r2SCAN meta-GGA run on Zn2GaO2(BO3) [Pbam] finished: density = 5.64 g/cm³, energy above competing phases = 35 meV/atom, cohesive energy = 4.94 eV/atom
r2SCAN meta-GGA run on Cd7Zn24GeSiTe31 [R3m] finished: density = 5.58 g/cm³, energy above competing phases = 43 meV/atom, cohesive energy = 2.41 eV/atom